Simulation summary

compound  case  theory  remark  shortest Si_ads–O_surf bond distance [Å]  d_min(H···Cl) for O-H···Cl hydrogen bonds donated by the surface [Å]  largest-magnitude change in Si-Cl bond length on adsorption (signed) [Å]  largest-magnitude change in Si-C bond length on adsorption (signed) [Å]  largest-magnitude change in C-H bond length on adsorption (signed) [Å]
SiMeCl3 adsorbed on amorphous Al2O3 with 7.2 OH per nm²  coverage 0.90 per nm², intact  r2SCAN+rVV10  one small patch, and a learned potential made the glass; the surface is metastable, as it has a lower form; at best metastable, as a reacted form is lower in r2SCAN+rVV10; a bond of the surface opens  1.73  2.38  0.323  0.015  -0.004